First-principles data

LiAg (No. 123) / PBEsol (remark: doubtful: the cell and its end members may not have kept one structure) / alloy formation energy referenced to the Fm-3m phases of lithium and silver: -182.8 meV per atom
LiAg3 (Pm-3m) / PBEsol (remark: doubtful: the cell and its end members may not have kept one structure) / alloy formation energy referenced to the Fm-3m phases of lithium and silver: -132.9 meV per atom